bare (0001) β-Si3N4, C atom (in C3H7O; bonded to 3 H and C; C-C 1.52 Å) of reacted iPrOH (split into C3H7O (on Si) and H (on N)), coverage 0.67 per nm² by r2SCAN ΔSCF on r2SCAN+rVV10 geometries (remark: its lab check passed, but had no case like this; the surface is metastable, as it has a lower form; other products may be lower) -> core-level C 1s binding energy (from the vacuum level of the adsorbate-free surface, calibrated to one measured line) 290.07 eV
the reaction 5 MoO2Br2(g) + 18 SiH3N(CH3)2(g) → Mo5Si3(s) + 18 HN(CH3)2(g) + 5 SiBr2(g) + 10 SiO(g) + 18 H2(g) by optB88-vdW//rev-vdW-DF2 (remark: this method missed its lab check, putting depositions too far uphill) -> electronic reaction energy 18.23 eV, reaction free energy with each gas at 1 bar (200 °C) 1.13 eV, reaction free energy with each gas at 1 bar (300 °C) -2.41 eV, reaction free energy with each gas at 1 bar (400 °C) -5.92 eV